Computed values

According to r2SCAN meta-GGA, Pd$_{7}$SbTe$_{2}$ in I4/mmm has a Pd 4d partial density of states at the Fermi level per eV per Pd atom of 0.37, a Sb 5s partial density of states at the Fermi level per eV per Sb atom of 0.087, a Sb 5p partial density of states at the Fermi level per eV per Sb atom of 0.60, a Te 5s partial density of states at the Fermi level per eV per Te atom of 0.072 and a Te 5p partial density of states at the Fermi level per eV per Te atom of 0.53.

According to r²SCAN+rVV10, AgPd3Te6 in R3 has a real relative permittivity (n² − k²) at 633 nm of -8.9 and an optical dielectric constant (imaginary part, 633 nm) of 23.

At the r²SCAN+rVV10 level, Ca2IrAl in R3m shows an aluminum electric field gradient (V$_{zz}$) of 4.17 ×10²¹ V/m², a (V$_{xx}$ − V$_{yy}$)/V$_{zz}$ at the Al site of 0.00, an absolute value of the nuclear quadrupole coupling constant of aluminum of 14.8 MHz and a highest pure quadrupole resonance frequency of aluminum of 4.43 MHz.

According to r²SCAN+U, Li4FeRuO6 in C2 has an electron effective mass of 3.20 m₀.